Relaxed structures from a DFT study of atomic H adsorbed on Mo(110) precovered with 2.3 (EtCp) per nm²

They can include metastable forms and reference structures, such as a clean host or a free molecule. Learned potentials proposed many of the starting structures, and made any amorphous part.

A slab (C28H37Mo100), relaxed in rev-vdW-DF2 with the first 50 atoms held:
165
Lattice="13.6343 0 0 -4.5448 12.8545 0 0 0 25" pbc="T T F"
Mo 0 0 6
Mo 2.727 0 6
Mo 5.454 0 6
Mo 8.181 0 6
Mo 10.907 0 6
Mo -0.909 2.571 6
Mo 1.818 2.571 6
Mo 4.545 2.571 6
Mo 7.272 2.571 6
Mo 9.998 2.571 6
Mo -1.818 5.142 6
Mo 0.909 5.142 6
Mo 3.636 5.142 6
Mo 6.363 5.142 6
Mo 9.089 5.142 6
Mo -2.727 7.713 6
Mo 0 7.713 6
Mo 2.727 7.713 6
Mo 5.454 7.713 6
Mo 8.181 7.713 6
Mo -3.636 10.284 6
Mo -0.909 10.284 6
Mo 1.818 10.284 6
Mo 4.545 10.284 6
Mo 7.272 10.284 6
Mo 0.909 1.286 8.226
Mo 3.636 1.286 8.226
Mo 6.363 1.286 8.226
Mo 9.089 1.286 8.226
Mo 11.816 1.286 8.226
Mo 0 3.856 8.226
Mo 2.727 3.856 8.226
Mo 5.454 3.856 8.226
Mo 8.181 3.856 8.226
Mo 10.907 3.856 8.226
Mo -0.909 6.427 8.226
Mo 1.818 6.427 8.226
Mo 4.545 6.427 8.226
Mo 7.272 6.427 8.226
Mo 9.999 6.427 8.226
Mo -1.818 8.998 8.226
Mo 0.909 8.998 8.226
Mo 3.636 8.998 8.226
Mo 6.363 8.998 8.226
Mo 9.089 8.998 8.226
Mo -2.727 11.569 8.226
Mo 0 11.569 8.226
Mo 2.727 11.569 8.226
Mo 5.454 11.569 8.226
Mo 8.181 11.569 8.226
Mo 2.763 0.005 10.447
Mo 5.457 0.025 10.444
Mo 12.721 2.542 10.429
Mo 10.017 2.58 10.443
Mo 0.886 5.118 10.445
Mo 6.359 5.126 10.434
Mo 2.729 7.719 10.438
Mo 8.202 7.725 10.441
Mo -3.619 10.281 10.409
Mo 4.544 10.266 10.448
Mo 3.641 12.826 10.443
Mo 10.901 0.007 10.459
Mo 1.814 2.555 10.455
Mo 4.536 2.599 10.455
Mo 7.285 2.559 10.474
Mo 11.797 5.143 10.47
Mo 3.614 5.156 10.476
Mo 9.075 5.158 10.466
Mo -2.695 7.703 10.47
Mo 0.027 7.698 10.48
Mo 5.475 7.695 10.467
Mo -0.919 10.282 10.467
Mo 1.788 10.294 10.459
Mo 7.265 10.305 10.465
Mo -4.523 12.845 10.477
Mo 4.556 6.415 12.544
Mo 3.663 8.97 12.525
Mo 3.606 1.243 12.647
Mo 11.834 1.229 12.594
Mo 0.933 1.279 12.595
Mo 6.406 1.266 12.613
Mo 0.016 3.837 12.591
Mo 5.424 3.83 12.574
Mo 8.183 3.833 12.585
Mo 10.864 3.856 12.553
Mo -1.745 9.007 12.592
Mo 0.968 9.021 12.57
Mo 9.088 8.969 12.584
Mo 2.788 11.63 12.642
Mo 8.192 11.558 12.571
Mo 9.144 1.319 12.663
Mo 2.697 3.866 12.708
Mo -0.906 6.382 12.72
Mo 7.243 6.389 12.71
Mo 1.83 6.453 12.74
Mo 9.987 6.477 12.719
Mo 6.421 8.987 12.701
Mo -2.757 11.531 12.67
Mo 0.075 11.582 12.744
Mo 5.456 11.488 12.788
H 6.68 2.963 13.725
C 2.401 0.235 14.528
C 3.922 0.161 14.649
C 7.868 0.27 14.552
C 10.222 0.427 14.599
C 1.136 4.071 14.634
C -0.125 4.897 14.634
C 9.19 7.855 14.632
C 7.978 8.756 14.618
C -1.483 10.818 14.577
C 2.265 5.038 14.727
C 0.315 6.313 14.732
C 8.669 6.466 14.742
C 6.8 7.861 14.715
C 3.91 11.72 14.652
C 8.99 1.231 14.787
C -0.247 11.597 14.849
C -2.665 11.704 14.781
C 7.224 6.483 14.929
C 5.373 11.848 14.875
H 11.182 0.84 14.957
C 1.754 6.39 14.952
H 1.738 9.22 15.03
H -1.54 9.781 14.963
H 6.94 0.49 15.104
H 1.874 1.031 15.078
H 10.307 3.712 15.118
H 8.152 11.928 15.098
H 4.47 0.921 15.217
H -0.966 4.554 15.245
H 3.22 4.755 15.186
H 9.262 5.666 15.195
H -0.339 7.088 15.152
H 5.852 8.197 15.154
H 8 9.665 15.224
H 3.385 10.935 15.208
H 1.151 3.175 15.263
H 10.041 8.149 15.256
H 6.718 4.504 15.6
H 5.386 5.649 15.626
H 3.475 7.468 15.64
H 0.486 11.284 15.596
H 7.978 2.867 15.728
H 5.891 11.289 15.658
C 6.467 5.55 15.838
C 8.884 2.257 15.894
C 2.413 7.347 15.92
H 13.455 0.413 15.978
C 1.747 8.713 16.02
H 9.885 10.333 15.999
C -3.555 11.419 15.967
C 8.76 12.176 15.992
C 10.1 3.162 16.06
H 11.006 2.593 16.317
H 0.706 8.639 16.372
H 2.29 9.368 16.719
H 8.716 1.717 16.85
H 9.933 3.905 16.856
H 2.407 6.876 16.924
H -2.986 11.651 16.892
H 8.166 11.922 16.884
C 6.737 5.838 17.321
H 7.804 5.711 17.558
H 6.458 6.872 17.579
H 6.161 5.158 17.967

A slab (C28H37Mo100), relaxed in rev-vdW-DF2 with the first 50 atoms held:
165
Lattice="13.6343 0 0 -4.5448 12.8545 0 0 0 25" pbc="T T F"
Mo 0 0 6
Mo 2.727 0 6
Mo 5.454 0 6
Mo 8.181 0 6
Mo 10.907 0 6
Mo -0.909 2.571 6
Mo 1.818 2.571 6
Mo 4.545 2.571 6
Mo 7.272 2.571 6
Mo 9.998 2.571 6
Mo -1.818 5.142 6
Mo 0.909 5.142 6
Mo 3.636 5.142 6
Mo 6.363 5.142 6
Mo 9.089 5.142 6
Mo -2.727 7.713 6
Mo 0 7.713 6
Mo 2.727 7.713 6
Mo 5.454 7.713 6
Mo 8.181 7.713 6
Mo -3.636 10.284 6
Mo -0.909 10.284 6
Mo 1.818 10.284 6
Mo 4.545 10.284 6
Mo 7.272 10.284 6
Mo 0.909 1.286 8.226
Mo 3.636 1.286 8.226
Mo 6.363 1.286 8.226
Mo 9.089 1.286 8.226
Mo 11.816 1.286 8.226
Mo 0 3.856 8.226
Mo 2.727 3.856 8.226
Mo 5.454 3.856 8.226
Mo 8.181 3.856 8.226
Mo 10.907 3.856 8.226
Mo -0.909 6.427 8.226
Mo 1.818 6.427 8.226
Mo 4.545 6.427 8.226
Mo 7.272 6.427 8.226
Mo 9.999 6.427 8.226
Mo -1.818 8.998 8.226
Mo 0.909 8.998 8.226
Mo 3.636 8.998 8.226
Mo 6.363 8.998 8.226
Mo 9.089 8.998 8.226
Mo -2.727 11.569 8.226
Mo 0 11.569 8.226
Mo 2.727 11.569 8.226
Mo 5.454 11.569 8.226
Mo 8.181 11.569 8.226
Mo 8.185 0.009 10.421
Mo 13.6 0.001 10.438
Mo 1.815 2.545 10.441
Mo 10.016 2.589 10.432
Mo 3.647 5.146 10.438
Mo 6.376 5.111 10.44
Mo -1.801 5.162 10.44
Mo -0.003 7.708 10.422
Mo 8.161 7.701 10.442
Mo -3.637 10.298 10.441
Mo 1.827 10.309 10.447
Mo 5.442 0.018 10.465
Mo 10.878 0.006 10.473
Mo 7.294 2.549 10.475
Mo -0.904 2.572 10.45
Mo 4.528 2.585 10.461
Mo 0.936 5.129 10.474
Mo 9.095 5.144 10.45
Mo 2.708 7.728 10.473
Mo 5.438 7.707 10.468
Mo 10.887 7.731 10.47
Mo -0.894 10.274 10.468
Mo 4.556 10.277 10.473
Mo 7.29 10.27 10.462
Mo -1.816 12.836 10.463
Mo 6.319 1.299 12.547
Mo 5.499 3.855 12.549
Mo -0.902 6.43 12.537
Mo 1.819 6.433 12.533
Mo -1.819 9.004 12.524
Mo 5.468 11.529 12.545
Mo -2.728 11.565 12.544
Mo 8.156 11.6 12.546
Mo 0.917 1.305 12.616
Mo 10.923 3.864 12.587
Mo 4.55 6.42 12.557
Mo 7.312 6.431 12.619
Mo 2.7 11.531 12.615
Mo 3.602 1.278 12.717
Mo 9.07 1.26 12.74
Mo 11.772 1.305 12.676
Mo 0.052 3.839 12.67
Mo 8.225 3.822 12.675
Mo 2.762 3.881 12.71
Mo 9.976 6.466 12.673
Mo 0.869 8.959 12.703
Mo 3.596 9.037 12.729
Mo 6.39 8.953 12.742
Mo 9.095 9.037 12.723
Mo 0.034 11.579 12.711
H 4.847 8.147 13.784
C 2.091 1.545 14.645
C 11.098 2.774 14.627
C 9.888 3.653 14.632
C 2.773 10.348 14.649
C 1.563 11.252 14.632
C 10.599 1.375 14.705
C 0.842 2.38 14.656
C 3.227 2.499 14.734
C 8.711 2.747 14.706
C 1.292 3.795 14.723
C 8.428 6.699 14.652
C 7.207 7.566 14.665
C 9.588 7.628 14.719
C 0.383 10.355 14.713
C 2.25 8.963 14.751
C 7.684 8.967 14.765
C 9.155 1.374 14.946
C 2.734 3.856 14.926
C 0.808 8.98 14.924
C 9.129 8.995 14.938
H 0.661 4.588 15.145
H 10.556 7.317 15.131
H -0.572 10.692 15.133
H 2.103 0.631 15.247
H 11.198 0.571 15.152
H 4.195 2.213 15.159
H 7.761 3.068 15.153
H 11.946 3.083 15.243
H 2.833 8.156 15.203
H 7.075 9.765 15.203
H 0.02 2.047 15.297
H 9.924 4.55 15.256
H 8.414 5.809 15.285
H 6.35 7.243 15.264
H 3.618 10.63 15.283
H 1.577 12.146 15.26
H 3.06 5.887 15.525
H 0.39 6.969 15.536
H -1.015 8.031 15.526
H -2.726 10.042 15.515
H 4.498 4.872 15.59
H 9.434 11 15.619
C 3.414 4.877 15.803
C 0.059 7.994 15.783
C 9.845 9.993 15.813
H 7.444 0.543 15.922
H 4.319 12.34 15.913
C 8.541 0.532 16.029
C 3.162 4.627 17.297
C 0.247 8.264 17.283
C 9.735 9.649 17.305
C 8.922 1.035 17.43
H 2.086 4.667 17.526
H 10.179 8.663 17.514
H -0.109 9.272 17.548
H 10.013 1.012 17.573
H 8.586 2.072 17.581
H 3.532 3.634 17.596
H 1.309 8.197 17.563
H 8.683 9.618 17.625
H 3.671 5.382 17.914
H -0.313 7.535 17.888
H -3.375 10.395 17.921
H 8.462 0.411 18.211

A slab (C28H37Mo100), relaxed in rev-vdW-DF2 with the first 50 atoms held:
165
Lattice="13.6343 0 0 -4.5448 12.8545 0 0 0 25" pbc="T T F"
Mo 0 0 6
Mo 2.727 0 6
Mo 5.454 0 6
Mo 8.181 0 6
Mo 10.907 0 6
Mo -0.909 2.571 6
Mo 1.818 2.571 6
Mo 4.545 2.571 6
Mo 7.272 2.571 6
Mo 9.998 2.571 6
Mo -1.818 5.142 6
Mo 0.909 5.142 6
Mo 3.636 5.142 6
Mo 6.363 5.142 6
Mo 9.089 5.142 6
Mo -2.727 7.713 6
Mo 0 7.713 6
Mo 2.727 7.713 6
Mo 5.454 7.713 6
Mo 8.181 7.713 6
Mo -3.636 10.284 6
Mo -0.909 10.284 6
Mo 1.818 10.284 6
Mo 4.545 10.284 6
Mo 7.272 10.284 6
Mo 0.909 1.286 8.226
Mo 3.636 1.286 8.226
Mo 6.363 1.286 8.226
Mo 9.089 1.286 8.226
Mo 11.816 1.286 8.226
Mo 0 3.856 8.226
Mo 2.727 3.856 8.226
Mo 5.454 3.856 8.226
Mo 8.181 3.856 8.226
Mo 10.907 3.856 8.226
Mo -0.909 6.427 8.226
Mo 1.818 6.427 8.226
Mo 4.545 6.427 8.226
Mo 7.272 6.427 8.226
Mo 9.999 6.427 8.226
Mo -1.818 8.998 8.226
Mo 0.909 8.998 8.226
Mo 3.636 8.998 8.226
Mo 6.363 8.998 8.226
Mo 9.089 8.998 8.226
Mo -2.727 11.569 8.226
Mo 0 11.569 8.226
Mo 2.727 11.569 8.226
Mo 5.454 11.569 8.226
Mo 8.181 11.569 8.226
Mo 5.464 0.007 10.425
Mo 10.929 0.014 10.442
Mo 1.813 2.566 10.438
Mo 9.981 2.571 10.44
Mo 12.71 2.601 10.449
Mo 9.096 5.114 10.442
Mo 3.645 5.167 10.444
Mo -2.721 7.707 10.409
Mo 5.472 7.72 10.425
Mo -0.924 10.265 10.448
Mo 4.539 10.271 10.444
Mo 4.528 2.587 10.479
Mo 7.268 2.559 10.467
Mo 0.929 5.13 10.477
Mo 6.372 5.142 10.462
Mo -1.821 5.16 10.461
Mo 0.015 7.693 10.467
Mo 2.717 7.731 10.464
Mo 8.193 7.697 10.46
Mo 1.794 10.295 10.471
Mo 7.253 10.292 10.463
Mo 9.974 10.285 10.462
Mo -4.523 12.849 10.456
Mo -1.793 12.84 10.469
Mo 3.651 12.83 10.467
Mo 0.933 1.263 12.54
Mo 3.64 1.29 12.537
Mo 6.37 8.946 12.548
Mo 3.616 9.011 12.539
Mo 2.717 11.567 12.542
Mo 11.817 1.232 12.605
Mo 6.404 1.296 12.567
Mo -0.003 3.804 12.566
Mo -0.899 6.373 12.587
Mo 4.549 6.4 12.606
Mo 7.276 6.404 12.586
Mo 10.011 6.508 12.638
Mo -1.803 9.041 12.593
Mo 9.052 9.027 12.573
Mo 9.157 1.214 12.666
Mo 2.7 3.835 12.735
Mo 10.926 3.844 12.718
Mo 5.416 3.888 12.726
Mo 8.242 3.887 12.686
Mo 1.855 6.44 12.721
Mo 0.855 8.973 12.717
Mo -2.717 11.532 12.717
Mo 5.435 11.505 12.726
Mo 0.039 11.613 12.702
Mo 8.175 11.591 12.725
H 6.762 2.968 13.739
C 11.146 5.637 14.522
C 11.928 0.075 14.64
C 10.716 0.964 14.639
C 8.79 5.416 14.553
C 3.475 6.182 14.638
C -0.704 9.296 14.633
C -1.927 10.185 14.627
C 9.54 0.07 14.704
C 9.415 4.035 14.67
C 2.285 5.297 14.734
C 4.676 5.271 14.657
C 0.463 10.206 14.733
C 6.864 11.536 14.743
C -1.42 11.579 14.719
C 4.14 3.886 14.753
C 10.882 4.208 14.813
C 9.894 6.414 14.753
H -1.533 6.069 14.893
C 5.418 11.547 14.94
C 0.023 11.581 14.921
H 0.041 2.882 14.986
C 2.694 3.915 14.954
H 8.588 0.402 15.137
H 7.868 5.619 15.117
H 1.336 5.655 15.149
H 8.708 8.986 15.088
H 4.712 3.083 15.227
H 3.511 7.095 15.24
H 5.384 8.733 15.175
H 1.415 9.88 15.167
H 7.464 10.733 15.181
H -2.022 12.384 15.155
H 12.779 0.375 15.261
H 10.737 1.852 15.272
H 8.932 3.26 15.276
H 5.522 5.56 15.29
H -0.725 8.396 15.258
H -2.776 9.896 15.251
H 4.938 0.74 15.549
H 3.605 10.561 15.503
H 2.292 1.93 15.647
H 11.468 3.663 15.555
H 1.817 12.559 15.565
C 0.738 12.575 15.8
C 2.014 2.966 15.913
C 9.875 7.354 15.934
H 10.825 7.914 15.947
C 4.638 10.658 15.884
C 0.498 3.091 15.98
H 7.739 7.789 15.963
C 8.703 8.318 15.976
C 5.234 9.28 16.129
H 0.184 4.098 16.296
H 6.206 9.352 16.636
H 0.07 2.369 16.691
H 4.571 8.672 16.763
H 2.429 3.15 16.925
H 9.872 6.742 16.86
H 8.735 8.955 16.875
H 4.559 11.185 16.857
C 0.52 12.296 17.294
H -0.55 12.34 17.549
H 0.889 11.295 17.563
H 5.595 0.18 17.914

A slab (C28H37Mo100), relaxed in rev-vdW-DF2 with the first 50 atoms held:
165
Lattice="13.6343 0 0 -4.5448 12.8545 0 0 0 25" pbc="T T F"
Mo 0 0 6
Mo 2.727 0 6
Mo 5.454 0 6
Mo 8.181 0 6
Mo 10.907 0 6
Mo -0.909 2.571 6
Mo 1.818 2.571 6
Mo 4.545 2.571 6
Mo 7.272 2.571 6
Mo 9.998 2.571 6
Mo -1.818 5.142 6
Mo 0.909 5.142 6
Mo 3.636 5.142 6
Mo 6.363 5.142 6
Mo 9.089 5.142 6
Mo -2.727 7.713 6
Mo 0 7.713 6
Mo 2.727 7.713 6
Mo 5.454 7.713 6
Mo 8.181 7.713 6
Mo -3.636 10.284 6
Mo -0.909 10.284 6
Mo 1.818 10.284 6
Mo 4.545 10.284 6
Mo 7.272 10.284 6
Mo 0.909 1.286 8.226
Mo 3.636 1.286 8.226
Mo 6.363 1.286 8.226
Mo 9.089 1.286 8.226
Mo 11.816 1.286 8.226
Mo 0 3.856 8.226
Mo 2.727 3.856 8.226
Mo 5.454 3.856 8.226
Mo 8.181 3.856 8.226
Mo 10.907 3.856 8.226
Mo -0.909 6.427 8.226
Mo 1.818 6.427 8.226
Mo 4.545 6.427 8.226
Mo 7.272 6.427 8.226
Mo 9.999 6.427 8.226
Mo -1.818 8.998 8.226
Mo 0.909 8.998 8.226
Mo 3.636 8.998 8.226
Mo 6.363 8.998 8.226
Mo 9.089 8.998 8.226
Mo -2.727 11.569 8.226
Mo 0 11.569 8.226
Mo 2.727 11.569 8.226
Mo 5.454 11.569 8.226
Mo 8.181 11.569 8.226
Mo 5.459 0.019 10.444
Mo 12.717 2.573 10.407
Mo 0.893 5.123 10.449
Mo 6.357 5.131 10.444
Mo 2.732 7.724 10.424
Mo 8.197 7.726 10.442
Mo -3.635 10.304 10.425
Mo -0.919 10.272 10.444
Mo 6.334 12.847 10.444
Mo 13.618 0.007 10.46
Mo 1.827 2.551 10.46
Mo 4.538 2.594 10.467
Mo 7.31 2.567 10.453
Mo 10.021 2.574 10.46
Mo 11.792 5.148 10.471
Mo 3.611 5.158 10.469
Mo 9.081 5.162 10.466
Mo -2.708 7.713 10.469
Mo 0.019 7.693 10.475
Mo 5.469 7.706 10.472
Mo 1.796 10.29 10.467
Mo 4.537 10.276 10.468
Mo 7.269 10.296 10.458
Mo -1.799 12.844 10.454
Mo 3.633 12.837 10.453
Mo 4.542 6.44 12.54
Mo -1.808 8.982 12.546
Mo 0.911 8.983 12.537
Mo -2.784 11.558 12.536
Mo 0.948 1.262 12.569
Mo 11.898 1.322 12.647
Mo 8.162 3.824 12.571
Mo 10.849 3.845 12.598
Mo 0.036 3.876 12.587
Mo 5.421 3.888 12.559
Mo 3.645 9.021 12.551
Mo 9.062 8.988 12.607
Mo 8.158 11.569 12.593
Mo 3.652 1.279 12.708
Mo 6.322 1.257 12.656
Mo 9.103 1.271 12.708
Mo 2.699 3.855 12.716
Mo -0.921 6.367 12.717
Mo 7.251 6.412 12.714
Mo 1.842 6.474 12.715
Mo 9.979 6.45 12.721
Mo 6.393 9.001 12.703
Mo -0.046 11.524 12.692
Mo 2.661 11.591 12.68
Mo 5.483 11.609 12.665
H 6.739 2.998 13.668
C 6.731 12.63 14.538
C 10.704 2.07 14.558
C 1.139 4.133 14.624
C -0.108 4.986 14.63
C 9.19 7.876 14.641
C 7.96 8.75 14.645
C 6.386 0.059 14.665
C 5.15 0.92 14.652
C 2.283 5.077 14.726
C 0.358 6.391 14.737
C 8.702 6.476 14.739
C 6.801 7.822 14.728
C 1.365 11.513 14.726
C -0.547 12.841 14.718
C 5.218 12.762 14.651
C 11.852 1.145 14.765
C 9.44 1.345 14.815
H 10.791 3.11 14.937
C 1.799 6.435 14.933
C 7.259 6.454 14.935
C -0.079 11.477 14.906
H 3.036 0.282 15.146
H 1.06 0.942 15.051
H 1.98 10.707 15.143
H 7.225 11.824 15.104
H 1.149 3.234 15.246
H 3.241 4.776 15.168
H 9.312 5.675 15.176
H -0.27 7.177 15.174
H 5.844 8.135 15.163
H 10.044 8.191 15.25
H 4.643 12.035 15.235
H 7.211 0.363 15.312
H 5.148 1.821 15.273
H -0.951 4.663 15.251
H 7.975 9.642 15.279
H 8.707 1.712 15.539
H -0.456 9.443 15.469
H -1.878 10.485 15.51
H 5.486 5.418 15.553
H 3.566 7.467 15.572
H 2.106 8.451 15.591
H 6.96 4.463 15.665
C 6.553 5.474 15.838
C 2.49 7.44 15.82
C -0.799 10.456 15.75
C 0.453 0.65 15.935
C 12.764 1.401 15.943
H -4.229 12.413 15.872
H -0.678 2.486 16
H 1.047 0.873 16.835
H 12.208 1.145 16.869
C 6.682 5.854 17.32
C 2.299 7.132 17.312
C -0.583 10.683 17.253
H 6.241 6.844 17.513
H 0.485 10.62 17.511
H 7.739 5.892 17.626
H 2.707 6.141 17.564
H 1.232 7.135 17.581
H -0.944 11.678 17.555
H -1.122 9.93 17.847
H 2.811 7.879 17.938
H 6.167 5.122 17.96

A slab (C28H37Mo100), relaxed in rev-vdW-DF2 with the first 50 atoms held:
165
Lattice="13.6343 0 0 -4.5448 12.8545 0 0 0 25" pbc="T T F"
Mo 0 0 6
Mo 2.727 0 6
Mo 5.454 0 6
Mo 8.181 0 6
Mo 10.907 0 6
Mo -0.909 2.571 6
Mo 1.818 2.571 6
Mo 4.545 2.571 6
Mo 7.272 2.571 6
Mo 9.998 2.571 6
Mo -1.818 5.142 6
Mo 0.909 5.142 6
Mo 3.636 5.142 6
Mo 6.363 5.142 6
Mo 9.089 5.142 6
Mo -2.727 7.713 6
Mo 0 7.713 6
Mo 2.727 7.713 6
Mo 5.454 7.713 6
Mo 8.181 7.713 6
Mo -3.636 10.284 6
Mo -0.909 10.284 6
Mo 1.818 10.284 6
Mo 4.545 10.284 6
Mo 7.272 10.284 6
Mo 0.909 1.286 8.226
Mo 3.636 1.286 8.226
Mo 6.363 1.286 8.226
Mo 9.089 1.286 8.226
Mo 11.816 1.286 8.226
Mo 0 3.856 8.226
Mo 2.727 3.856 8.226
Mo 5.454 3.856 8.226
Mo 8.181 3.856 8.226
Mo 10.907 3.856 8.226
Mo -0.909 6.427 8.226
Mo 1.818 6.427 8.226
Mo 4.545 6.427 8.226
Mo 7.272 6.427 8.226
Mo 9.999 6.427 8.226
Mo -1.818 8.998 8.226
Mo 0.909 8.998 8.226
Mo 3.636 8.998 8.226
Mo 6.363 8.998 8.226
Mo 9.089 8.998 8.226
Mo -2.727 11.569 8.226
Mo 0 11.569 8.226
Mo 2.727 11.569 8.226
Mo 5.454 11.569 8.226
Mo 8.181 11.569 8.226
Mo 5.462 0.007 10.435
Mo 1.799 2.577 10.426
Mo 7.267 2.562 10.437
Mo 0.925 5.133 10.445
Mo 3.625 5.161 10.431
Mo 9.106 5.156 10.441
Mo -0.011 7.708 10.446
Mo 10.898 7.714 10.381
Mo -0.921 10.275 10.439
Mo 7.249 10.289 10.434
Mo 2.727 0.004 10.488
Mo 10.938 0 10.46
Mo 4.523 2.598 10.472
Mo 9.98 2.583 10.455
Mo 12.718 2.563 10.475
Mo -1.802 5.147 10.458
Mo 6.37 5.122 10.48
Mo 2.708 7.727 10.47
Mo 5.455 7.696 10.465
Mo 8.159 7.721 10.468
Mo 1.802 10.3 10.473
Mo 4.557 10.268 10.466
Mo 9.971 10.294 10.456
Mo -4.529 12.846 10.459
Mo 3.656 12.839 10.464
Mo 11.787 1.308 12.538
Mo -0.881 6.419 12.544
Mo 9.092 8.992 12.524
Mo 3.682 1.302 12.557
Mo 6.348 1.295 12.55
Mo 9.092 1.25 12.55
Mo 5.424 3.863 12.557
Mo 4.499 6.423 12.59
Mo 9.974 6.42 12.596
Mo 1.79 6.461 12.565
Mo -1.826 9.022 12.568
Mo 3.589 9.036 12.56
Mo 2.749 11.568 12.586
Mo 0.921 1.321 12.72
Mo 8.166 3.807 12.717
Mo -0.019 3.883 12.678
Mo 2.711 3.872 12.71
Mo 10.881 3.915 12.7
Mo 7.319 6.384 12.688
Mo 0.854 8.995 12.721
Mo -2.685 11.54 12.696
Mo 0.038 11.597 12.742
Mo 5.455 11.588 12.692
Mo 8.175 11.56 12.695
Mo 6.356 9.021 12.782
H 5.916 7.295 13.658
C 2.579 2.116 14.566
C 10.103 5.318 14.632
C 8.833 6.135 14.637
C -0.81 9.201 14.63
C 8.043 9.819 14.648
C -1.98 10.146 14.62
C 9.673 3.897 14.725
C 0.399 10.051 14.741
C -1.41 11.518 14.732
C 1.211 1.607 14.842
C 0.375 2.81 14.805
C 2.649 3.576 14.841
C 1.243 3.997 14.785
C 7.715 5.161 14.752
C 6.741 11.752 14.846
H 3.459 1.506 14.858
C 8.235 3.818 14.94
H 8.897 9.175 14.916
C 6.671 9.364 14.912
C 5.857 10.575 14.857
C 8.122 11.274 14.853
C 0.033 11.443 14.967
H 1.339 9.66 15.149
H 11.526 1.02 15.152
H 10.316 3.119 15.156
H 0.925 4.95 15.213
H 6.753 5.43 15.196
H 10.939 5.664 15.25
H -0.881 8.286 15.226
H -2.84 9.885 15.244
H 2.781 12.161 15.154
H -1.976 12.321 15.213
H 9.86 0.447 15.299
H -0.612 2.833 15.27
H 8.813 7.031 15.265
H 4.859 10.614 15.297
H 8.91 11.759 15.434
C 10.905 0.185 15.544
H 1.002 0.793 15.543
H 6.516 2.68 15.535
H 4.665 3.898 15.487
H 8.031 1.789 15.576
H 6.433 8.517 15.557
H 5.175 0.539 15.662
C 7.583 2.772 15.806
C 3.641 4.167 15.814
H 3.585 5.269 15.757
C 0.757 12.337 15.953
C 2.242 12.034 16.118
H 2.416 11.007 16.474
H 2.704 12.722 16.841
H 0.262 12.224 16.939
C 11.067 0.1 17.069
H 3.521 2.595 17.329
C 7.723 3.08 17.304
C 3.423 3.69 17.257
H 7.567 12.751 17.349
H 10.762 1.044 17.547
H 5.899 12.145 17.479
H 8.782 3.148 17.596
H 2.416 3.96 17.611
H 7.243 4.039 17.553
H 7.249 2.296 17.915
H 4.158 4.142 17.941
